r2SCAN+rVV10 predicts that MnSbSe₃ (Pnma) has a formation energy of -0.53 eV atom⁻¹.

r2SCAN gives Pd₆Ag₅Zn intermetallic (Cmmm) a formation energy of -0.14 eV atom⁻¹.

r2SCAN+rVV10 predicts that Nb₆TeSe₂ (C2/m) has a formation energy of -0.53 eV atom⁻¹.

r2SCAN gives NaCuSnO₃ (sodium copper tin oxide) (Pnma) a formation energy of -1.49 eV atom⁻¹.

r2SCAN gives La3W2N6 (I4/mmm) a formation energy of -1.30 eV atom⁻¹.

r2SCAN+rVV10 predicts that La₂Br₂Cl₃ (C2/m) has a formation energy of -2.51 eV atom⁻¹.

r2SCAN predicts that Y₂RhAl₈ intermetallic (P4/mmm) has a formation energy of -0.58 eV atom⁻¹.

r2SCAN predicts that BaPd3Zn9 (C2/m) has a formation energy of -0.32 eV atom⁻¹.

r2SCAN+U gives BaSrLaWO₆ (P1̄) a formation energy of -3.04 eV atom⁻¹.

In the lab, AgSbSe2 (Fm-3m) shows a formation enthalpy of -91 kJ/mol (298 K, EMF). r2SCAN+rVV10 gives AgSbSe₂ (C2/c) a formation energy of -0.23 eV atom⁻¹.

r2SCAN gives Ca₃CuGa₃Sn₂ intermetallic (P6̄2m) a formation energy of -0.48 eV atom⁻¹.

r2SCAN predicts that Pt4CuGa (C2/m) has a formation energy of -0.35 eV atom⁻¹.